First-principles data

rev-vdW-DF2 run on a parallel bilayer of GaS in AbbA BccB stacking, under a vertical pressure of 4 GPa, sites lettered from the bottom, anions in capitals (remark: not checked against measurements) finished: interlayer spacing between the facing atomic planes = 2.699 Å, electrostatic potential step (vacuum above minus below) = -37.0 mV, interlayer shear mode of rigid layers = 28.8 cm-1, interlayer breathing mode of rigid layers = 52.9 cm-1, mean electrostatic potential at the upper layer's atoms minus the lower's = -36.7 mV
LDA run on AlSe/SnS2 bilayer with AlSe in the GaSe structure on top, parallel, AbC AbbA stacking, stacking written from the bottom layer up, anion sites capitalized, lattice mismatch fully accommodated by strain (remark: not checked against measurements) finished: interlayer spacing between the facing atomic planes = 2.937 Å, electrostatic potential step (vacuum above minus below) = 177.9 mV, interlayer shear mode of rigid layers = 19.4 cm-1, interlayer breathing mode of rigid layers = 31.2 cm-1